DFT-PBEsol predicts that Hf3TaCN3 (No. 47) has a lowest optical phonon at the zone centre (negative if imaginary) of 89.05 cm⁻¹.
DFT-HSE06 gives La2GaGe (Fm-3m) a lowest optical phonon at the zone centre (negative if imaginary) of 109.9 cm⁻¹.
DFT-PBEsol predicts that RbSrCO3F (No. 187) (+2% biaxial strain in the (10-10) plane, other dimensions held) has a lowest optical phonon at the zone centre (negative if imaginary) of 72.90 cm⁻¹, a mean electronic relative permittivity of 2.407 and a long-wavelength refractive index (mean over directions) of 1.552.
GFN1-xTB (tight binding) gives laitakarite (Bi4Se2S) (at 1.5 GPa) a lowest optical phonon at the zone centre (negative if imaginary) of 33.65 cm⁻¹.